{"compound": "Sn2GeSi9", "space_group": "P3m1", "method": "GGA-PBEsol", "remark": "without LO-TO splitting", "maximum zone-center phonon frequency (no LO-TO splitting) [cm^-1]": 468}